DFT results

HSE06 gives SrCuTeF in P4/nmm (-1.2% uniaxial strain along [100]) a calculated band gap of 2.54 eV.
MACE-MPA-0 (machine-learned potential) predicts that Ru2PtNi in Cmmm (+0.8% biaxial strain in the (100) plane) has an energy difference ΔE with respect to the unstrained lattice of 2.584 meV per atom and an average of the two in-plane principal stresses (tension taken as positive) of 3.722 GPa.
DD-RSH-CAM gives Pb3Nb2O8 in R-3m (on the lattice of Ba3Nb2O8) a calculated band gap of 5.16 eV. Experiment gives unstrained Pb3Nb2O8 (phase not stated) a band gap of 2.72 eV.
PET-OMAD-S (machine-learned potential) gives HgZn4TeS4 in P1 a G_VRH of 27.44 GPa, a Young's modulus (Voigt–Reuss–Hill average) of 72.19 GPa, a max. Γ phonon freq. (computed cell) of 316.3 1/cm, an energy of mixing ΔE_mix (reference states: HgZn4S5 and HgZn4Te5, both in space group I-4) of 23.09 meV per atom, a νH of 0.315 and a longitudinal sound speed in the polycrystalline material of 4.312 km/s.
rVV10 gives ReNCl4 in I4 (at 4 GPa) a minimum optical phonon frequency ω_min at the Γ point (imaginary modes negative) of 133.7 1/cm.
RPA@r²SCAN predicts that InB3N4 in P-43m has an energy of mixing ΔE_mix (reference states: BN and InN, both in space group F-43m) of 744.7 meV per atom.
r2SCAN gives Mg5CdZn2O8 in P4/mmm a CBM effective mass of 0.34 mₑ.
PBEsol gives Ga4PSb3 in R3m (remark: without LO-TO splitting) a highest Γ-point phonon frequency of 337 1/cm.